{"formula": "TaNb₃O₈", "sg": "Pmmm, no. 47", "case": "+1% (010) biaxial strain", "xc": "PBE", "cell parameter a [Å]": 2.945, "lattice parameter b [Å]": 6.990, "unit cell dimension c [Å]": 7.096, "calculated density [g/cm3]": 6.681, "average nearest-neighbor distance [Å]": 2.040, "shortest bond length from O to its first coordination sphere [Å]": 2.020}
{"formula": "In₃GaSbAs₃", "sg": "R3m, no. 160", "case": "-1% (0001) biaxial strain", "xc": "LDA", "average volume per atom [A^3/atom]": 27.3}